According to transition-state theory on r2SCAN+rVV10, bis(2,4-dimethylpentadienyl)ruthenium adsorbed on a full inhibitor layer of (dimethylamino)trimethylsilane (bound by SiMe3(NMe2) + H* → SiC3H9* + C2H7N; 2.8 per nm²), less one molecule per cell, on amorphous SiO2 with 4.1 OH per 100 Å² of surface (surface cell area 1.45 nm²) (remark: not checked against measurements; one patch of a glass that a learned potential made; the slab has a lower form; with estimated vibrations) has a kB T² d ln k_des/dT for molecular desorption at 250 °C of 0.64 eV, a log₁₀ of the Arrhenius prefactor for desorption of the intact molecule, in s⁻¹, at 250 °C of 18.9, a log10(k_des/s⁻¹) for molecular desorption at 150 °C of 11.3 and a log10(k_des/s⁻¹) for molecular desorption at 250 °C of 12.8.

According to transition-state theory on r2SCAN+rVV10, bis(ethylbenzene)molybdenum adsorbed on a full inhibitor layer of bis(dimethylamino)dimethylsilane (bound by SiMe2(NMe2)2 → SiC4H12N* + C2H6N*; 1.3 per nm²) on pristine W(110) (surface cell area 1.48 nm²) (remark: not checked against measurements; a structure isn't fully relaxed; with estimated vibrations) has a kB T² d ln k_des/dT for molecular desorption at 250 °C of 0.70 eV, a log₁₀ of the Arrhenius prefactor for desorption of the intact molecule, in s⁻¹, at 250 °C of 18.4, a log10(k_des/s⁻¹) for molecular desorption at 150 °C of 10.0, a log10(k_des/s⁻¹) for molecular desorption at 250 °C of 11.7 and a log10(k_des/s⁻¹) for molecular desorption at 350 °C of 12.7.

According to transition-state theory on optB88-vdW//r2SCAN+rVV10, MoCl5 adsorbed on a full inhibitor layer of hexafluoroacetylacetone (enol) (bound by Hhfac + NH2* → C5HO2F6* + NH3; 1.7 per nm²) on a-Si3N4 slab terminated by NH2 (4.3 nm⁻²) and NH (4.3 nm⁻²) (surface cell area 1.16 nm²) (remark: not checked against measurements; one patch of a glass that a learned potential made; the slab has a lower form; with estimated vibrations) has a kB T² d ln k_des/dT for molecular desorption at 400 °C of 0.65 eV, a log10(k_des/s⁻¹) for molecular desorption at 250 °C of 10.2, a log10(k_des/s⁻¹) for molecular desorption at 400 °C of 11.7 and a log10(k_des/s⁻¹) for molecular desorption at 550 °C of 12.5.

At the transition-state theory on ωB97M-V//r2SCAN+rVV10 level, tetrakis(dimethylamido)hafnium adsorbed on a full inhibitor layer of bis(dimethylamino)dimethylsilane (bound by SiMe2(NMe2)2 + H* → SiC4H12N* + C2H7N; 1.8 per nm²), less one molecule per cell, on amorphous Al2O3 with 7.2 OH per 100 Å² of surface (surface cell area 1.11 nm²) (remark: not checked against measurements; crowded by its periodic images; one patch of a glass that a learned potential made; the slab has a lower form; with estimated vibrations) shows a kB T² d ln k_des/dT for molecular desorption at 250 °C of 1.48 eV, a log10(k_des/s⁻¹) for molecular desorption at 150 °C of 4.6, a log10(k_des/s⁻¹) for molecular desorption at 250 °C of 8.0 and a log10(k_des/s⁻¹) for molecular desorption at 350 °C of 10.3.

According to transition-state theory on optB88-vdW//r2SCAN+rVV10, MoO2Cl2 adsorbed on a full inhibitor layer of chlorotrimethylsilane (bound by SiMe3Cl → SiC3H9* + Cl*; 2.0 per nm²), less one molecule per cell, on bare Mo(110) (1.54 nm² cell) (remark: not checked against measurements; with estimated vibrations) has a kB T² d ln k_des/dT for molecular desorption at 400 °C of 4.77 eV, a log10(k_des/s⁻¹) for molecular desorption at 250 °C of -27.9, a log10(k_des/s⁻¹) for molecular desorption at 400 °C of -17.6 and a log10(k_des/s⁻¹) for molecular desorption at 550 °C of -11.1.

At the transition-state theory on r2SCAN+rVV10 level, dichlorobis(cyclopentadienyl)hafnium adsorbed on a full inhibitor layer of bis(dimethylamino)dimethylsilane (bound by SiMe2(NMe2)2 → SiC6H17N2* + ½ H2; 1.9 per nm²) on bare Ru(0001) (1.57 nm² cell) (remark: not checked against measurements; with estimated vibrations) shows a kB T² d ln k_des/dT for molecular desorption at 250 °C of 0.54 eV, a log₁₀ of the Arrhenius prefactor for desorption of the intact molecule, in s⁻¹, at 250 °C of 17.6, a log10(k_des/s⁻¹) for molecular desorption at 150 °C of 11.2 and a log10(k_des/s⁻¹) for molecular desorption at 250 °C of 12.4.

At the transition-state theory on optB88-vdW//r2SCAN+rVV10 level, RuO4 adsorbed on a full inhibitor layer of 2,2,6,6-tetramethyl-3,5-heptanedione (enol) (bound by Hthd → C11H19O2* + ½ H2; 1.3 per nm²), less one molecule per cell, on pristine Cu(111) (surface cell area 1.48 nm²) (remark: not checked against measurements; a better pose may have been missed; the inhibitors move aside, over an unknown barrier; with estimated vibrations) shows a kB T² d ln k_des/dT for molecular desorption at 250 °C of 3.06 eV, a log10(k_des/s⁻¹) for molecular desorption at 150 °C of -19.4, a log10(k_des/s⁻¹) for molecular desorption at 250 °C of -12.5 and a log10(k_des/s⁻¹) for molecular desorption at 350 °C of -7.7.

At the transition-state theory on ωB97M-V//r2SCAN+rVV10 level, bis(ethylcyclopentadienyl)ruthenium adsorbed on a full inhibitor layer of acetylacetone (enol) (bound by Hacac + OH* → C5H7O2* + H2O; 3.3 per nm²) on amorphous HfO2 with 6.7 OH per nm² (1.19 nm² cell) (remark: not checked against measurements; crowded by its periodic images; one patch of a glass that a learned potential made; with estimated vibrations) shows a kB T² d ln k_des/dT for molecular desorption at 250 °C of 0.84 eV, a log10(k_des/s⁻¹) for molecular desorption at 150 °C of 8.3, a log10(k_des/s⁻¹) for molecular desorption at 250 °C of 10.2 and a log10(k_des/s⁻¹) for molecular desorption at 350 °C of 11.5.